{"formula": "zircon-type ZrSiO₄", "case": "N at the O position paired with La at the Zr position (N_O–La_Zr), charge 0, spin 1, about Cs symmetry, nucleus: Zr with 7 O at 2.05 to 2.30 Å and 1 N at 2.29 Å, 2.29 Å from the atom with the most spin", "xc": "HSE06", "remark": "the ground state is unsure", "CQ(⁹¹Zr) [MHz]": -21.0, "asymmetry parameter of the electric-field-gradient (EFG) tensor": 0.87, "atomic spin population (Voronoi partitioning) [electrons]": -0.019, "s contribution to the site's PAW-sphere spin magnetisation [electrons]": -0.004, "net p-electron spin within the atom's projector augmented-wave sphere [electrons]": -0.001, "integrated d spin density inside the atomic PAW sphere [electrons]": -0.014}
{"formula": "monoclinic ZrO2", "sg": "P21/c", "case": "F on O's site next to Ga on Zr's site, charge -1, spin 1/2, on the O site with 3 Zr at a mean 2.09 Å, about C1 symmetry, nucleus: Zr with 7 O at 2.03 to 2.30 Å, 3.44 Å from the atom with the most spin", "xc": "HSE06", "remark": "this charge is never the stable one", "CQ(⁹¹Zr) [MHz]": -29.5, "asymmetry parameter of the electric-field-gradient (EFG) tensor": 0.46, "atomic spin population (Voronoi partitioning) [electrons]": 0.017, "s contribution to the site's PAW-sphere spin magnetisation [electrons]": 0.001, "integrated d spin density inside the atomic PAW sphere [electrons]": 0.013}
{"formula": "wurtzite aluminium nitride", "sg": "P6₃mc, hexagonal", "case": "Zr at the Al position paired with Mg at the Al position (Zr_Al–Mg_Al), charge +1, spin 1/2, about Cs symmetry, nucleus: Zr with 5 N at 2.03 to 2.91 Å, part of the defect, 5.03 Å from the atom with the most spin", "xc": "HSE06", "CQ(⁹¹Zr) [MHz]": -15.3, "asymmetry parameter of the electric-field-gradient (EFG) tensor": 0.39, "atomic spin population (Voronoi partitioning) [electrons]": 0.002, "s contribution to the site's PAW-sphere spin magnetisation [electrons]": 0.001, "integrated d spin density inside the atomic PAW sphere [electrons]": 0.001}
{"formula": "ordered Hf₀.₅Zr₀.₅O₂", "sg": "Pc, monoclinic", "case": "H in an interstitial position paired with Al at the Hf position (Hᵢ–Al_Hf), polar orthorhombic phase, Hf and Zr in alternate (001) planes, charge -1, spin 1/2, about C1 symmetry, nucleus: Zr with 7 O at 2.07 to 2.25 Å, 3.54 Å from the atom with the most spin", "xc": "PBEsol on HSE06 geometries", "remark": "not checked against measurements; this charge is never the stable one", "CQ(⁹¹Zr) [MHz]": -26.0}
{"formula": "α-Al2O3", "sg": "R-3c", "case": "C on O's site next to Zr on Al's site, charge 0, spin 1/2, about C1 symmetry, nucleus: Zr with 5 O at 2.00 to 2.18 Å and 1 C at 2.04 Å, part of the defect, 2.04 Å from the atom with the most spin", "xc": "PBEsol on HSE06 geometries", "CQ(⁹¹Zr) [MHz]": 18.6, "atomic spin population (Voronoi partitioning) [electrons]": 0.081}